DFT results

- bare W(110), reaction Cl* + SiMe3* → SiMe3Cl (ligand's removal by a reducing agent's fragment; following SiMe3Cl → SiMe3* + Cl*; the grafted Si is bonded to three W of the surface), 1.13 nm² cell: transition-state theory on RPBE//r2SCAN+rVV10 (remark: not checked against measurements; a higher saddle may lie on the way; the products lie above the transition state) common logarithm of the reaction rate constant over the barrier (s⁻¹) at T = 100 °C -8.6, common logarithm of the reaction rate constant over the barrier (s⁻¹) at T = 200 °C -3.7, common logarithm of the reaction rate constant over the barrier (s⁻¹) at T = 300 °C -0.6, common logarithm of the reaction rate constant over the barrier (s⁻¹) at T = 400 °C 1.7
- gas-phase reaction ZrCp(OtBu)3 → ZrCp(OH)(OtBu)2 + Me2C=CH2: transition-state theory on PBE0-D3(BJ) (remark: not checked against measurements) common logarithm of the unimolecular rate coefficient in the high-pressure limit (s⁻¹), 200 °C -14.3, common logarithm of the unimolecular rate coefficient in the high-pressure limit (s⁻¹), 300 °C -9.5, common logarithm of the unimolecular rate coefficient in the high-pressure limit (s⁻¹), 400 °C -6.2